O_3≡Si• dangling-bond centre near the interface of nitrided SiO2 on Si0.75Ge0.25(110) strained to Si, 6.1 Å into the amorphous SiO2 from interface 1, total charge 0, reaction: Si• + H2O → Si-OH + H | r2SCAN+rVV10 (remark: one path at one site in one model; the bonds that change differ from those named; only one step of a longer route, starting from an intermediate; the products have a lower arrangement; not checked against measurements) | EFS − E(DB⁰) − E(H2O, gas) -0.86 eV
silicon dangling bond back-bonded to three silicon atoms near the interface of HfSiO4 with Si(001), 0.5 Å into the Si from interface 2, the lower (001) face of Si against HfSiO4, total charge 0, reaction: Si• + H2O → Si-OH + H | LC-ωPBE (remark: one path at one site in one model; the released atom ends up bonded, not free; an end point may not be fully relaxed; not checked against measurements) | EFS − E(DB⁰) − E(H2O, gas) -0.26 eV